First-principles data

crystal, space group, method, direct absorption onset at α = 1 μm⁻¹ [eV], theoretical E_onset − E_g [eV], direct absorption onset at α = 10 μm⁻¹ [eV], direct contribution to the absorption coefficient at 589 nm [per μm], ideal solar conversion efficiency of a 0.5 micron thick PV cell without phonon-assisted absorption [%]
C16H12N4O22Rb2U, No. 2, r2SCAN+U shifted to the HSE06 gap, 4.20, 0.10, 4.61, 0.00, 0.0